- Gd2S5Sn in Pbam: r²SCAN E_above_hull 2 meV/atom, cohesive energy of the solid 4.91 eV per atom, calculated density 5.80 g cm⁻³, ΔEf with SOC -1.653 eV per atom; vs measured: density = 5.907 g/cm³ (orthorhombic, from X-ray cell)
- Gd2MoO8Ti in I-4: r²SCAN 5d orbital population per Gd atom (occupied states) 1.1, mean energy of the filled gadolinium 5d states measured from the valence band edge -2.88 eV, 4f orbital population per Gd atom (occupied states) 7.1, mean energy of the filled gadolinium 4f states measured from the valence band edge -2.28 eV, 3d orbital population per Ti atom (occupied states) 2.0, mean energy of the filled titanium 3d states measured from the valence band edge -2.13 eV
- Sr4Cr3O10 in I4/mmm: r²SCAN+U mean Bader charge on strontium atoms 1.61 e, mean Bader charge on chromium atoms 2.07 e, mean Bader charge on oxygen atoms -1.26 e
- BaIn2Mg3 in P6_3/mmc: r²SCAN main component Vzz of the EFG tensor at Ba -2.35 ×10²¹ V/m², EFG asymmetry (Ba) 0.00, modulus of the barium nuclear quadrupole coupling e²Qq/h 13.4 MHz, highest Ba NQR frequency 6.70 MHz, main component Vzz of the EFG tensor at In 5.45 ×10²¹ V/m², EFG asymmetry (In) 0.00